First-principles data

the reaction Ru(C2H5)Cp(CO)2* → RuCp(CO)2* + C2H5* on Ru(0001) precovered with 3.1 C2H5 per nm² (1.59 nm² cell) was studied in optB88-vdW//rev-vdW-DF2 (remark: the same calculation in rev-vdW-DF2 missed its lab check on clean surfaces' barriers; the barrier may be too high, as the path starts above the reactants' lowest state; any barrier to entering the layer is left out), where its ETS − E(gas-phase reactant) equals -2.03 eV.